Simulation summary

| compound | symmetry | system | method | result |
|---|---|---|---|---|
| orthorhombic Sc₅Pd₄Si₆(001) | Immm | outermost layer Sc, subsurface 2 Pd | r2SCAN | out-of-plane displacement of outer scandium atoms (positive away from the slab centre) -0.10 Å |
| Sr2PtIn2 | C2/m | (20-1) surface, ending in Sr over Sr and In | r2SCAN | out-of-plane displacement of outer strontium atoms (positive away from the slab centre) -0.21 Å |
| monoclinic Ba₂SrCaSe₄(20-1) | P2/m | outermost layer a half-occupied layer of Ba, subsurface Se | r2SCAN+rVV10 | out-of-plane displacement of outer barium atoms (positive away from the slab centre) -0.04 Å |
| BaCu2Ga | R-3m | (10-11) surface, ending in half a plane of Ga over Cu | r2SCAN | out-of-plane displacement of outer gallium atoms (positive away from the slab centre) -0.33 Å |